Formula  Case  Theory  Remark  Electron energy at the peak of the ionization cross section [eV]
gaseous InCl3(py)  name: trichloro(pyridine)indium  binary-encounter-Bethe (BEB) theory on G0W0 levels//ωB97X-D3(BJ)  not checked against measurements  74
gaseous Te(NH2)(NEt2)  name: amido(diethylamido)tellurium  binary-encounter-Bethe (BEB) theory on Hartree-Fock orbitals with an ωB97M-V threshold  not checked against measurements  71
gaseous GeCl2(OtBu)  name: (tert-butoxo)dichlorogermanium  binary-encounter-Bethe (BEB) theory on G0W0 levels//ωB97X-D3(BJ)  not checked against measurements  72